| compound | case | theory | remark | result |
|---|---|---|---|---|
| aminated monoclinic HfO2(001), with 3.8 bridging NH2 and 3.8 bridging OH per nm², after replacing 1.9 NH2 per nm² by Br | 1.05 nm² cell | r2SCAN+rVV10 | a rebuilt layer, which a real surface needn't reach; from a provisional projection; the starting surface has a lower form | initial mean ICOHP of intact Hf–O backbonds, surface Hf later bonded to 1 added Br -5.11 eV; bond-averaged ICOHP for intact back bonds from surface Hf with 1 added Br to neighboring O, after modification -4.92 eV |
| initially bare amorphous InGaZnO4, after adsorbing 12.0 HCl per nm² | 1.16 nm² cell | r2SCAN+rVV10 | a rebuilt layer, which a real surface needn't reach; from a provisional projection; one patch of a glass that a learned potential made | initial mean ICOHP of intact Ga–O backbonds, surface Ga later bonded to 1 added Cl -6.12 eV; bond-averaged ICOHP for intact back bonds from surface Ga with 1 added Cl to neighboring O, after modification -4.48 eV |
| fluorine-modified In₂O₃(111) (bixbyite, bare starting surface, 10.1 substitutions/nm², each replacing one O with 2 F) | 1.78 nm² cell | r2SCAN+rVV10 | a rebuilt layer, which a real surface needn't reach; from a provisional projection | initial mean ICOHP of intact In–O backbonds, surface In later bonded to 2 added F -3.55 eV; bond-averaged ICOHP for intact back bonds from surface In with 2 added F to neighboring O, after modification -3.57 eV |
| hydroxylated α-Al₂O₃(0001) with 15.3 × 10¹⁴ bridging OH cm⁻², after replacing 10.2 × 10¹⁴ OH cm⁻² by F | 1.37 nm² cell | r2SCAN+rVV10 | from a provisional projection | initial mean ICOHP of intact Al–O backbonds, surface Al later bonded to 2 added F -4.74 eV; bond-averaged ICOHP for intact back bonds from surface Al with 2 added F to neighboring O, after modification -4.84 eV |
| SiO₂(101) (α-cristobalite, 4.9 single silanols per nm² as prepared) after adsorption of HF to a coverage of 0.6 per nm² | 1.63 nm² cell | r2SCAN+rVV10 | from a provisional projection | initial mean ICOHP of intact Si–O backbonds, surface Si later bonded to 1 added F -9.00 eV; bond-averaged ICOHP for intact back bonds from surface Si with 1 added F to neighboring O, after modification -9.25 eV |